GW (G0W0 from PBEsol) run on half-Heusler HfNiSi, +1.5% uniaxial strain along [001] finished: theoretical smallest direct gap = 1.761 eV
PBE0 run on Sr2TiSnO6 [#123] finished: theoretical smallest direct gap = 4.497 eV
GLLB-SC run on ordered In0.25Ga0.75P [#8], +1.2% biaxial strain in the (100) plane finished: theoretical smallest direct gap = 1.936 eV
HSEsol run on Na2TaBiO6 [#225], at 12 GPa finished: theoretical smallest direct gap = 3.302 eV